| formula | symmetry | system | theory | remark | result |
|---|---|---|---|---|---|
| MgLiKTe2 | Cm, No. 8 | - | DD-r2SCANH | - | calculated Eg 3.5 eV |
| CrCo2Al | Fm-3m | +2% biaxial strain in the (001) plane, other dimensions held | GGA-PBEsol | without LO-TO splitting | maximum zone-center phonon frequency (no LO-TO splitting) 343 cm^-1 |
| Zr2Ni2Sn | Cmmm | +0.75% biaxial strain in the (010) plane | r2SCAN+SOC | - | density of electronic states g(E) within roughly 0.2 eV on either side of the Fermi level 0.594 states/eV per atom; strain energy per atom 1.413 meV/atom; direction-averaged in-plane stress σip (positive for tension) 1.717 GPa |
| Ca2AlN4 | I4/mmm | on the lattice of Ca2AlO4 | rMS-RPBEl | - | density of electronic states g(E) within roughly 0.2 eV on either side of the Fermi level 0.776 states/eV per atom |
| NaCl-type NaBr | - | +1.12% shear, axes [110] and [001] | WC | - | strain energy per atom 0.093 meV/atom; stress in shear 0.100 GPa |
| ZnPdY2O6 | R-3, No. 148 | - | TASK | - | calculated Eg 2.1 eV |
| AgCu2Mo | P4/mmm, No. 123 | - | HSE | - | calculated Eg 0.0 eV |
| Sn2Pt2Rh | P-3m1, No. 164 | lattice fixed to that of RhPt2Ga2 | r²SCAN | - | average nearest-neighbour interatomic distance 2.517 Å; mean bond length between the Sn site and its 8 nearest neighbours 2.559 Å |
| Ir2PdGa | P4/mmm | - | DFT-LDA | - | volume per atom 14 Å³/atom |
| rutile SnO2 | P42/mnm, No. 136 | uniaxially strained by -4.5% along [110] | r²SCAN | - | strain energy per atom 31.21 meV/atom; tension-positive uniaxial stress -18.32 GPa |
| NaK3N4Br2 | Cm, No. 8 | - | r²SCAN | - | lowest zone-center optical phonon frequency (negative if imaginary) 49.07 cm^-1 |
| Rb3K3OS2 | Fmm2 | - | r²SCAN | - | volume per atom 29 Å³/atom |